Simulation summary

## (0001) surface of α-quartz (SiO2) with 9.7 geminal silanol groups per nm², C atom (in C3H9Si; bonded to 3 H and Si; one of 3 alike) of the adsorbed product of the step O-H* + SiMe3(NMe2) → O-SiMe3* + HNMe2, surface coverage 0.70 nm⁻²
r2SCAN ΔSCF on r2SCAN+rVV10 geometries results
remark: not checked against measurements; the product may have lower forms
shift in carbon 1s binding energy from its value for C bonded to 3 H and one Si in N,N-dimethyltrimethylsilylamine vapour: -0.04 eV